Calculated properties

CuIn4 [I4/mmm]
functional: r²SCAN
N(EF): 0.34 per eV per atom

La2Br5Cl [Pm]
functional: r2SCAN+rVV10
CBM effective mass: 38.00 m_e

RbIn2TaCl8 [P2/m]
functional: r2SCAN+rVV10
electron m* at 7° relative to [101]: 0.81 m_e
electron m* at 19° relative to [10−1]: 2.6 m_e
effective electron mass in the b direction: 7.1 m_e

4H-PbI2
functional: r2SCAN+rVV10
principal component of the electric field gradient at the lead site: 1.54 ×10²¹ V/m²
EFG asymmetry parameter η at the Pb site: 0.00

Ba2CaPd3O6 [Fmmm]
functional: HSE
calculated band gap: 3.06 eV

V6AuAl [Pm-3]
functional: r²SCAN
modulus of the V atomic spin moment with SO coupling: 1.01 Bohr magnetons

La4CoPd [C2/c]
functional: r²SCAN
principal component of the electric field gradient at the cobalt site: -7.10 ×10²¹ V/m²
EFG asymmetry parameter η at the Co site: 0.20
magnitude of CQ(Co): 72.1 MHz
frequency of the uppermost Co NQR line: 15.4 MHz
principal component of the electric field gradient at the palladium site: 12.5 ×10²¹ V/m²
EFG asymmetry parameter η at the Pd site: 0.66

Rh4Pt3Sn [C2/m]
functional: r²SCAN
R(450 nm): 64 %
R(550 nm): 70 %
R(633 nm): 74 %
R(650 nm): 75 %